CCSD(T)//ωB97X-D3(BJ) predicts that the metathesis reaction In(C2H5)2F + Zn(C2H5)2 → In(C2H5)3 + Zn(C2H5)F in the gas phase (remark: not checked against measurements) has a heat of reaction ΔH at 298 K of 9.7 kJ mol⁻¹.

r²SCAN+rVV10 predicts that the band of the Hf-O stretch of O bonded to Hf and three In (mixed with the symmetric In-O stretch of O bonded to Hf and three In; one mode per cell) at the reacting site after the step O-H* + HfCl4 → O-HfCl3* + HCl on hydroxyl-bearing (111) face of In2O3 (bixbyite structure) with 3.4 OH per nm² in bridging sites (cell area 1.8 nm²) (remark: such values missed their lab check in r2SCAN+rVV10; the product may have lower forms) has a band position (harmonic approximation) of 694 cm^-1 and a harmonic frequency ω of the deuterated analog (D for H) of 703 cm^-1.

r²SCAN+rVV10 gives the band of the bend of OH bonded to Si (7 modes per cell) at the reacting site before the step O-H* + Hf(NMe2)4 → O-Hf(NMe2)3* + HNMe2 on OH/4H-SiC(0001) (1 ML, Si on-top sites) (cell area 1.0 nm²) (remark: an idealized termination) an intensity-weighted harmonic frequency ΣI_iω_i/ΣI_i of 1038 cm^-1 and a harmonic frequency ω of the deuterated analog (D for H) of 769 cm^-1.

r²SCAN predicts that an O atom (of a hydroxyl; neighbours Ga at 1.91 Å (which has 4 O), In at 2.29 Å (6 O), In at 2.52 Å (4 O); H at 0.997 Å; 1.0 Å from the defect) at interstitial H (charge -1; as a hydroxyl; nearest metals Ga at 2.3 Å, Ga at 2.3 Å, Ga at 2.7 Å, In at 2.8 Å and In at 2.9 Å) in amorphous In-Ga-Zn oxide (In:Ga:Zn = 2:3:1) (remark: not checked against measurements; a learned potential made the glass; metals trap two of the electrons, and in HSE06 such forms are almost never as stable as charge +1; without the cell's charged background, about 0.2 eV higher per unit of positive charge; with the core hole its sign may differ) has an O 1s BE shift (initial state only) vs. mean O BE of the defect-free film of 1.48 eV and an O 1s binding energy shift without final-state effects, relative to the same atom in the absence of the defect of 1.17 eV.

rev-vdW-DF2 gives a bilayer of α-In2Se3-type Al2Te3 (fourfold side up) on α-In2Se3-type Al2Te3 (fourfold side down) in AbBcA CaBbC stacking (stacking order: bottom → top, anions: uppercase) (remark: not checked against measurements) a vacuum-aligned VBM (upper-side vacuum) of -4.407 eV and a CB edge position vs. top vacuum level of -3.727 eV.

r²SCAN predicts that a Ga atom (bonded to 4 O; 3.63 Å from the defect) at an O vacancy (charge +2; the missing O was bonded to 4 Zn; nearest metals Zn at 2.2 Å, Zn at 2.5 Å, Zn at 2.6 Å, Ga at 3.3 Å and Ga at 3.6 Å) in amorphous In-Ga-Zn-O (In:Ga:Zn = 1:1:2) (remark: not checked against measurements; a learned potential made the glass; without the cell's charged background, about 0.2 eV higher per unit of positive charge; with the core hole its sign may differ) has a Ga 1s BE shift (initial state only) vs. mean Ga BE of the defect-free film of -0.32 eV and a Ga 1s binding energy shift without final-state effects, relative to the same atom in the absence of the defect of 0.07 eV.

RPBE predicts that P diffusion along the Σ5 (210)[001] symmetric tilt grain boundary in fcc Rh (remark: the same calculation in r2SCAN missed its lab check) has a segregation energy from the energetically most favorable site in bulk rhodium (negative if exothermic) of -1.85 eV.

r²SCAN + harmonic transition-state theory gives interstitial phosphorus (P_i) diffusion in NbAl3 (space group I4/mmm) (highest-D direction, (001) in-plane) (remark: not checked against measurements; most of the impurity would be trapped at vacancies, so a measured diffusivity would be lower) a base-10 logarithm of the diffusivity D (m²/s) at 100 °C of -16.0, a base-10 logarithm of the diffusivity D (m²/s) at 400 °C of -11.8, a base-10 logarithm of the diffusivity D (m²/s) at 800 °C of -9.8, an apparent activation energy of the diffusion coefficient at 400 °C of 0.72 eV and a common logarithm of the diffusion frequency factor D₀ in m²/s at 400 °C of -6.4.

binary-encounter-Bethe (BEB) theory on G0W0 levels//ωB97X-D3(BJ) gives gaseous Co(OAc)2 (name: bis(acetato)cobalt) (remark: not checked against measurements) an electron-impact total ionization cross section (TICS) at 12 eV of 0.245 Å², an electron-impact total ionization cross section (TICS) at 15 eV of 1.46 Å², an electron-impact total ionization cross section (TICS) at 20 eV of 4.82 Å², an electron-impact total ionization cross section (TICS) at 30 eV of 10.4 Å², an electron-impact total ionization cross section (TICS) at 50 eV of 16.0 Å² and an electron-impact total ionization cross section (TICS) at 70 eV of 17.9 Å².

RPBE//rev-vdW-DF2 gives the elementary step Ni(CH2CHCH2)2* → Ni(CH2CHCH2)* + CH2CHCH2* over the Si termination of NiSi2(111) in the presence of preadsorbed iodine (5.2 atoms/nm²) (surface cell area 1.15 nm²) (remark: the reactant is unbound in this method, so this means little) a transition-state energy relative to the adsorbed reactant of 0.07 eV.

DD-RSH-CAM gives niobium incorporated on the aluminum sublattice (Nb_Al) in Al4Sb3As (space group P-43m) (ordered phase of the alloy) (remark: spin-orbit coupling matters here, and is left out; less sure for a partly filled d or f shell; a charge may not be stable) a (0/-1) charge transition level above the VBM of 1.40 eV and a (0/-1) charge transition level below the CBM of 0.07 eV.

r²SCAN gives vanadium- and nitrogen-doped tetragonal ZrO2 (space group P42/nmc) with V on 3.12% of the cation sites and N on 1.56% of the anion sites (fully relaxed, single Zr31VO63N SQS) (remark: the same calculation in r2SCAN+rVV10 missed its lab check) a mean static dielectric constant at fixed strain of 53.4, a lowest principal static dielectric constant at constant strain of 18.8, an ε2^S (static, ε1^S ≤ ε2^S ≤ ε3^S, principal values) of 69.2 and a highest principal component of the static clamped-strain permittivity of 72.1.